Q: What does r²SCAN+rVV10 give for chromium dibromide (No. 12)?
A: The splitting between the top two valence bands at the VBM is 1.03 eV, the smallest vertical gap to the next band up among states near the conduction band edge is 1.77 eV and the smallest separation ΔE_min to the next band for near-edge hole states is 0.86 eV.

Task: estimate the DFT (r2SCAN) result for LiPbSeBr (No. 129).
Answer: splitting between the top two valence bands at the VBM 0.58 eV, smallest vertical gap to the next band up among states near the conduction band edge 0.00 eV, smallest separation ΔE_min to the next band for near-edge hole states 0.20 eV and larger of the average electron and hole effective masses in r2SCAN 0.24 mₑ

Task: estimate the DFT (r2SCAN) result for MgIn2Si2O8 (No. 14).
Answer: splitting between the top two valence bands at the VBM 0.06 eV, smallest vertical gap to the next band up among states near the conduction band edge 1.60 eV, smallest separation ΔE_min to the next band for near-edge hole states 0.00 eV, splitting between the spin-up and spin-down conduction band minima 0.00 eV and absolute VBM offset between spin channels 0.00 eV

Task: estimate the DFT (r2SCAN) result for InGa2BO6 (No. 62).
Answer: splitting between the top two valence bands at the VBM 0.00 eV, smallest vertical gap to the next band up among states near the conduction band edge 1.94 eV, smallest separation ΔE_min to the next band for near-edge hole states 0.00 eV, splitting between the spin-up and spin-down conduction band minima 0.00 eV and absolute VBM offset between spin channels 0.00 eV

Q: What does DFT (r2SCAN) give for SrTiN2 (No. 129)?
A: The splitting between the top two valence bands at the VBM is 0.00 eV, the smallest vertical gap to the next band up among states near the conduction band edge is 1.65 eV, the smallest separation ΔE_min to the next band for near-edge hole states is 0.00 eV and the averaged effective mass of the heavier carrier type (electron or hole) is 0.60 mₑ.

Task: estimate the DFT (r2SCAN) result for Ruddlesden–Popper Li2SrTa2O7 (No. 139).
Answer: splitting between the top two valence bands at the VBM 0.14 eV, smallest vertical gap to the next band up among states near the conduction band edge 0.10 eV and smallest separation ΔE_min to the next band for near-edge hole states 0.00 eV

Q: What does a calculation of effective masses (r²SCAN on HSE06's structure, without spin-orbit coupling) give for Dion–Jacobson layered perovskite RbSr2Ta3O10?
A: The splitting between the top two valence bands at the VBM is 0.00 eV, the smallest vertical gap to the next band up among states near the conduction band edge is 0.62 eV and the smallest separation ΔE_min to the next band for near-edge hole states is 0.00 eV.

Q: What does r²SCAN+rVV10 give for VSbO5 (No. 11)?
A: The splitting between the top two valence bands at the VBM is 0.00 eV, the smallest vertical gap to the next band up among states near the conduction band edge is 0.01 eV, the smallest separation ΔE_min to the next band for near-edge hole states is 0.00 eV and the average in-plane electron effective mass is 3.63 mₑ.